Calculations on MgTe3 in P-421m (-1% biaxial strain in the (001) plane) with HSE06@PBE yield a computed direct band gap of 1.183 eV.
Calculations on Zr2AlC MAX phase (+1% uniaxial strain along [0001], other dimensions held) with DFT-PBEsol yield a mean density of states in a window of roughly ±0.2 eV centred on EF of 0.336 states/eV per atom, an elastic strain energy of 1.136 meV atom⁻¹ and an applied uniaxial stress (σ > 0 for tension) of 2.287 GPa.
With MACE-MPA-0 (machine-learned potential), we obtain for NbWMo3 in Fmm2, No. 42 (+2% biaxial strain in the (001) plane) an elastic strain energy of 16.18 meV atom⁻¹ and a mean in-plane stress (negative in compression) of 7.649 GPa.
With DFT (r2SCAN), we obtain for FeNi4S8 in R-3m, No. 166 a computed band gap of 0.00 eV.
With DFT-PBE, we obtain for VNb2N3 in Immm, No. 71 a volume per atom of 10.2 Å^3/atom.
Calculations on Ca2BiCl in P3m1, No. 156 (on the lattice of Ca2SbCl) with DFT-PBEsol (remark: doubtful) yield a static dielectric constant of 11.4.
Calculations on MnFe3 in P2/m with PW91 yield a mean density of states in a window of roughly ±0.2 eV centred on EF of 0.977 states/eV per atom, an average Fermi velocity of 2.695 10⁵ m/s, a spin polarization around the Fermi energy of 46.19 % and a maximum site-projected spin moment of 2.206 μB.
With DFT-PBE, we obtain for ordered Na0.5Li0.5SbSe2 in Pmm2, No. 25 (-1% uniaxial strain along [001]) a computed band gap of 0.27 eV.
Calculations on a two-dimensional crystal of SnCdSeTe with DFT-PBE yield a computed band gap of 0.74 eV.
Calculations on tetragonal Ru2Si3 in P-4c2, No. 116 (+0.75% biaxial strain in the (001) plane) with DFT-PBEsol yield an electron band mass of 1.49 m0. In the lab, unstrained Ru2Si3 (orthorhombic, Pbcn) shows an electron mass of 3.9 m_e (derived from temperature dependence of transport, Hall mobility and Seebeck).
With DFT-PBEsol, we obtain for ZrB2 in P6/mmm, No. 191 (on the lattice of TaB2) a mean density of states in a window of roughly ±0.2 eV centred on EF of 0.099 states/eV per atom.
Calculations on ZrWTe8 in P422, No. 89 (+0.8% uniaxial strain along [110]) with PET-OMat-S (machine-learned potential) yield a volume per atom of 30.5 Å^3/atom.